DFT results

## trigonal TaMoCN [P3̄m1], P atom occupying a C lattice site, 1-in-8 replacement
r2SCAN-L results
remark: doubtful: it includes the strain energy of another functional's geometry
substitution energy: 0.3 eV

## monoclinic ordered AlP₀.₄As₀.₆ [C2]
HSE results
calculated band gap: 2.1 eV